{"compound": "1:2 ordered perovskite Ba3MgTa2O9", "system": "Fe replacing Mg (Fe_Mg)", "method": "r2SCAN with HSE06 band edges", "remark": "further charges may be stable", "trap depth Ec − Et (-/0) [eV]": 0.36}
{"compound": "tetragonal Fe2NiPt9", "space_group": "P4/mmm", "method": "r2SCAN+SOC", "orbital moment of Fe for c-axis magnetisation [Bohr magnetons]": 0.085, "orbital moment of Ni for c-axis magnetisation [Bohr magnetons]": 0.053, "orbital magnetic moment of iron with spins along the a axis [Bohr magnetons]": 0.075, "orbital magnetic moment of nickel with spins along the a axis [Bohr magnetons]": 0.021}
{"compound": "hexagonal Y3IrIn3Ge2", "space_group": "P-62m", "method": "r²SCAN", "electric field gradient (EFG) Vzz at iridium nuclei [×10²¹ V/m²]": 5.87, "EFG asymmetry parameter η at the Ir site": 0.00, "magnitude of CQ(Ir) [MHz]": 116, "highest nuclear quadrupole resonance frequency of iridium [MHz]": 57.9}
{"compound": "trigonal MgNbTeO6", "space_group": "P-31c", "method": "r²SCAN", "spin polarization at EF [%]": 91}
{"compound": "cubic K4CaU3O12", "space_group": "Im-3m", "method": "GW (G0W0 from r2SCAN)", "calculated bandgap energy [eV]": 3.99}
{"compound": "orthorhombic Y3MgIr2PtZn2", "space_group": "Amm2", "system": "Mössbauer signal from 193Ir nuclei", "method": "r²SCAN", "Ir quadrupole splitting [mm/s]": 3.19, "electric field gradient (EFG) Vzz at iridium nuclei [×10²¹ V/m²]": 20.2, "EFG asymmetry parameter η at the Ir site": 0.37}
{"compound": "rhombohedral ScIr2Ga4", "space_group": "R-3m", "method": "r²SCAN", "electric field gradient (EFG) Vzz at iridium nuclei [×10²¹ V/m²]": 10.3, "EFG asymmetry parameter η at the Ir site": 0.00}
{"compound": "orthorhombic LaYO3(100)/tetragonal Pb2ZrTiO6(100) [perovskite (110)] interface", "method": "r2SCAN+rVV10", "ideal work of separation (W_sep) [J m-2]": 2.37, "interface dipole potential [eV]": 0.41}
{"compound": "orthorhombic Pd6AuZn5", "space_group": "Immm", "method": "r²SCAN", "electric field gradient (EFG) Vzz at gold nuclei [×10²¹ V/m²]": -7.30, "EFG asymmetry parameter η at the Au site": 0.06, "magnitude of CQ(Au) [MHz]": 96.6, "highest nuclear quadrupole resonance frequency of gold [MHz]": 48.3}
{"compound": "RbAuBr4", "space_group": "P21/c", "system": "holes", "method": "HSE06+SOC", "Seebeck coefficient S at T = 300 K and doping concentration 1e+18 cm⁻³ [μV/K]": 723, "Seebeck coefficient S at T = 300 K and doping concentration 1e+19 cm⁻³ [μV/K]": 525, "Seebeck coefficient S at T = 300 K and doping concentration 1e+20 cm⁻³ [μV/K]": 329, "Seebeck coefficient S at T = 300 K and doping concentration 1e+21 cm⁻³ [μV/K]": 144}
{"compound": "a-Ba0.8La0.2O1.1/GaN stack", "method": "r²SCAN", "remark": "a learned potential made the glass", "dielectric layer mass density [g/cc]": 5.394, "ε∞ of the gate dielectric": 3.766}
{"compound": "Sr6IrBi2", "space_group": "P-62m", "method": "r2SCAN+rVV10", "magnitude of CQ(Bi) [MHz]": 1.68, "highest nuclear quadrupole resonance frequency of bismuth [MHz]": 0.280}